DFT results

- rock-salt BaTe (space group Fm-3m), point defect Sb(Te), 1 in every 16 substituted: r2SCAN+D4 net spin moment of the cell 1 μB, largest spin moment on one atom 0.467 μB
- H2FeO2, point defect Co(Fe) in a sheet, 1 in every 7 substituted: r2SCAN (remark: doubtful: the moment doesn't fit the electron count, so bands are partly filled on this k-mesh) net spin moment of the cell 27.22 μB, largest spin moment on one atom 3.720 μB
- In2Ga2AlN5 (space group Imm2), C substituting for N (next to 2 Al and 2 In), 10% C: PBEsol (remark: doubtful: the moment doesn't fit the electron count, so bands are partly filled on this k-mesh) net spin moment of the cell 0.867 μB, largest spin moment on one atom 0.247 μB
- SnGe3Si8 (space group P3m1), point defect V(Ge)⁰ (site 2 of 3), supercell of 36 atoms: PBE (remark: doubtful) net spin moment of the cell 0.210 μB, largest spin moment on one atom 0.017 μB